Calculated properties

## Al<sub>5</sub>MoRh<sub>4</sub> (P4/mmm)
r²SCAN results
density ρ: 7.853 g cm⁻³
average distance from each atom to its closest neighbor: 2.587 Å
a-axis lattice constant: 2.966 Å
cell length c: 15.44 Å
average first-shell bond length around the Al site: 2.759 Å

## Ge<sub>3</sub>NO<sub>4</sub>F<sub>3</sub> (R3)
r²SCAN+rVV10 results
density ρ: 3.414 g cm⁻³
average distance from each atom to its closest neighbor: 1.629 Å
a-axis lattice constant: 10.84 Å
cell length c: 5.058 Å
mean bond length between the N site and its 4 nearest neighbours: 1.561 Å

## SrSiV2O8 (P-3m1)
r²SCAN results
density ρ: 3.575 g cm⁻³
average distance from each atom to its closest neighbor: 1.781 Å
cell length c: 6.609 Å
mean bond length between the Si site and its 6 nearest neighbours: 1.764 Å

## BaMnBi<sub>2</sub>O<sub>8</sub> (C2/m)
HSE results
density ρ: 6.470 g cm⁻³
average distance from each atom to its closest neighbor: 1.975 Å
a-axis lattice constant: 8.620 Å
b: 5.610 Å
cell length c: 7.842 Å
cell angle beta (conventional cell): 92.38 deg

## PbHg<sub>3</sub>S<sub>2</sub>Se<sub>2</sub> (Pmm2), Amm2-ordered
HSE results
density ρ: 7.113 g cm⁻³
average distance from each atom to its closest neighbor: 2.643 Å
a-axis lattice constant: 4.376 Å
b: 8.831 Å
cell length c: 6.228 Å

## RbNa<sub>2</sub>Ag<sub>3</sub>P<sub>2</sub> (R-3m)
GGA-PBEsol results
density ρ: 4.641 g cm⁻³
average distance from each atom to its closest neighbor: 2.721 Å
a-axis lattice constant: 5.683 Å
cell length c: 19.84 Å
mean bond length between the Ag site and its 2 nearest neighbours: 2.439 Å

## Ti<sub>3</sub>Ag (Pm-3m)
r²SCAN results
density ρ: 6.136 g cm⁻³
average distance from each atom to its closest neighbor: 2.887 Å
a-axis lattice constant: 4.083 Å
mean bond length between the Ag site and its 12 nearest neighbours: 2.887 Å

## Li<sub>2</sub>SnTe<sub>3</sub> (Cm), Cm-ordered
HSE results
density ρ: 4.407 g cm⁻³
average distance from each atom to its closest neighbor: 2.675 Å
a-axis lattice constant: 7.836 Å
b: 13.66 Å
cell length c: 7.644 Å
cell angle beta (conventional cell): 108.3 deg

## Y<sub>2</sub>CBrCl (Cm), R3m-ordered
HSE06+D3 results
density ρ: 4.412 g cm⁻³
average distance from each atom to its closest neighbor: 2.640 Å

## Co4Pd5In (P4/mmm)
GGA-PBEsol results
density ρ: 10.79 g cm⁻³
average distance from each atom to its closest neighbor: 2.620 Å
a-axis lattice constant: 2.738 Å
cell length c: 18.12 Å
mean bond length between the Pd site and its 12 nearest neighbours: 2.682 Å

## TaIr<sub>3</sub> (Pmmn)
GGA-PBEsol results
density ρ: 21.39 g cm⁻³
average distance from each atom to its closest neighbor: 2.713 Å
a-axis lattice constant: 4.417 Å
b: 5.528 Å
cell length c: 4.816 Å
mean bond length between the Ir site and its 12 nearest neighbours: 2.749 Å
experiment: TaIr3 (Pm-3m): density 20.6 g/cm³ (approximate)

## ZnIn<sub>2</sub>SnSb<sub>4</sub> (Pmm2)
r²SCAN results
density ρ: 5.580 g cm⁻³
average distance from each atom to its closest neighbor: 2.746 Å

## AlCo<sub>2</sub>Cu<sub>4</sub> (P1)
r²SCAN results
density ρ: 8.132 g cm⁻³
average distance from each atom to its closest neighbor: 2.483 Å
a-axis lattice constant: 4.333 Å
b: 4.427 Å
cell length c: 4.455 Å
mean bond length between the Al site and its 12 nearest neighbours: 2.553 Å

## Ir<sub>2</sub>Pd<sub>2</sub>CoNi<sub>3</sub>Si<sub>4</sub> (Pmm2)
r²SCAN results
density ρ: 10.61 g cm⁻³
average distance from each atom to its closest neighbor: 2.314 Å
a-axis lattice constant: 3.502 Å
b: 7.005 Å
cell length c: 6.029 Å

## ordered ZnSnS<sub>0.5</sub>Se<sub>0.5</sub>Te (R3m)
GGA-PBEsol results
density ρ: 6.457 g cm⁻³
average distance from each atom to its closest neighbor: 2.810 Å
a-axis lattice constant: 4.053 Å
cell length c: 39.83 Å
mean bond length between the Zn site and its 6 nearest neighbours: 2.764 Å

## PbZn<sub>4</sub>S<sub>3</sub>Se<sub>2</sub> (Imm2)
HSE results
density ρ: 5.047 g cm⁻³
average distance from each atom to its closest neighbor: 2.437 Å
a-axis lattice constant: 3.979 Å
b: 4.024 Å
cell length c: 29.71 Å
mean bond length between the Zn site and its 4 nearest neighbours: 2.410 Å

## iron(III) sulfide (Fe<sub>2</sub>S<sub>3</sub>) (P-31c)
GGA-PBEsol results
density ρ: 5.059 g cm⁻³
average distance from each atom to its closest neighbor: 2.178 Å
a-axis lattice constant: 5.672 Å
cell length c: 9.797 Å
d<sub>min</sub>(Fe–any atom): 2.163 Å
experiment: Fe2S3 (cubic): density 4.246 g/cm³

## C<sub>18</sub>H<sub>12</sub>N<sub>2</sub>Te<sub>2</sub> (C2)
r²SCAN+D3(BJ) results
density ρ: 2.220 g cm⁻³
average distance from each atom to its closest neighbor: 1.205 Å
a-axis lattice constant: 18.36 Å
b: 5.806 Å
cell length c: 7.933 Å
cell angle beta (conventional cell): 115.2 deg

## Cr<sub>6</sub>O (P-31m)
r²SCAN results
density ρ: 7.235 g cm⁻³
average distance from each atom to its closest neighbor: 1.930 Å
a-axis lattice constant: 4.549 Å
cell length c: 4.201 Å
average first-shell bond length around the Cr site: 1.930 Å

## KTlCdSnS<sub>4</sub> (I222)
r²SCAN results
density ρ: 4.829 g cm⁻³
average distance from each atom to its closest neighbor: 2.663 Å
a-axis lattice constant: 6.776 Å
b: 7.817 Å
cell length c: 7.827 Å
mean bond length between the S site and its 2 nearest neighbours: 2.509 Å

## IrRhNi<sub>4</sub>Al<sub>6</sub> (I4mm)
r²SCAN results
density ρ: 7.737 g cm⁻³
average distance from each atom to its closest neighbor: 2.496 Å
a-axis lattice constant: 4.069 Å
cell length c: 17.93 Å
mean bond length between the Rh site and its 8 nearest neighbours: 2.539 Å

## WTi<sub>2</sub>S<sub>4</sub>Se<sub>2</sub> (P-6m2)
r²SCAN+D3(BJ) results
density ρ: 5.208 g cm⁻³
average distance from each atom to its closest neighbor: 2.464 Å
a-axis lattice constant: 3.319 Å
cell length c: 18.91 Å
mean bond length between the Ti site and its 6 nearest neighbours: 2.432 Å

## Ga<sub>2</sub>YB<sub>2</sub>N<sub>5</sub> (R3m)
r²SCAN results
density ρ: 5.149 g cm⁻³
average distance from each atom to its closest neighbor: 1.748 Å
a-axis lattice constant: 3.060 Å
cell length c: 38.19 Å
mean bond length between the Y site and its 4 nearest neighbours: 2.146 Å

## WIr<sub>4</sub> (I4/m)
r²SCAN results
density ρ: 21.73 g cm⁻³
average distance from each atom to its closest neighbor: 2.708 Å
a-axis lattice constant: 6.121 Å
cell length c: 3.886 Å
mean bond length between the Ir site and its 12 nearest neighbours: 2.743 Å